DFT results

Ti3Si4C7 in R3m, no. 160; SOGGA (remark: doubtful: it includes the strain energy of another functional's geometry); ΔHf -0.10 eV per atom